First-principles data

* FeMnNaAs2 (P4_2/mmc, no. 131): DFT (r2SCAN) largest local moment 3.54 μB, μ_0M_s 0.00 T, magnitude of the spin polarization at the Fermi level 0.0 %, FM stabilisation energy against the most favourable competing order -245 meV per magnetic atom
* WCs2S4 (Pmn2_1, no. 31): r2SCAN+rVV10 net magnetic moment μ 0.00 μB/atom
* Bi3Au2Pd (Cmcm, no. 63): DFT (r2SCAN) atomic volume 23.6 A^3/atom
* WMnKBr6 (P222_1, no. 17): r2SCAN+U+rVV10 atomic volume 31.9 A^3/atom
* N2H4Se6Br4 (P-1, no. 2): r2SCAN+D4 calculated density 3.89 g/cm^3
* ReO2 (Pbcn): DFT (r2SCAN) calculated density 11.61 g/cm^3, decomposition energy ΔEd (compound minus competing phases) -76 meV per atom, cohesion energy 6.05 eV/atom [observed: density 11.4 g/cm³ (orthorhombic)]
* Be2Pt3Zr4Si3 (Pm, no. 6): DFT (r2SCAN) G 91 GPa, modulus of elasticity 232 GPa
* C2H2N2Se (Cmcm): r2SCAN+D4 net magnetic moment μ 0.00 μB/atom
* CoCa4O5 (R3m, no. 160): r2SCAN+U+rVV10 heat of formation -2.83 eV/atom
* Fe2AsP (P2_1/m, no. 11): DFT (r2SCAN) largest local moment 1.62 μB, μ_0M_s 0.00 T, magnitude of the spin polarization at the Fermi level 0.0 %, FM stabilisation energy against the most favourable competing order -122 meV per magnetic atom
* PH2Cl (P2_12_12_1, no. 19): r2SCAN+D4 atomic volume 17.0 A^3/atom
* Mo3Li5O8 (R3m, no. 160): hybrid DFT (HSE06) calculated minimum direct energy gap 0.76 eV
* Re2La3N6 (I4/mmm, no. 139): DFT (r2SCAN) incompressibility 206 GPa
* PaPd2Sn (Fm-3m): DFT (r2SCAN) calculated density 11.69 g/cm^3, decomposition energy ΔEd (compound minus competing phases) 33 meV per atom, cohesion energy 5.08 eV/atom, DOS at the Fermi level 0.47 per eV per atom
* Ru3NbB (Pm-3m, no. 221): DFT-PBE calculated density 10.02 g/cm^3, decomposition energy ΔEd (compound minus competing phases) 88 meV per atom, cohesion energy 6.97 eV/atom, DOS at the Fermi level 0.30 per eV per atom
* Sr2BN2F (Pnma, no. 62): DFT (r2SCAN) heat of formation -2.04 eV/atom